First-principles data

monoclinic HfO2 (space group P21/c), Ca on Hf's site next to Si on Hf's site
functional: HSE06
remark: some electrons of Ca_Hf–Si_Hf(-4) may be the host's own; Ca_Hf–Si_Hf(-4) may not be converged; some electrons of Si_Hf(-2) may be the host's own
E<sub>b</sub> (n-type limit, E<sub>F</sub> = E<sub>c</sub>, energy cost of separating the pair): -0.35 eV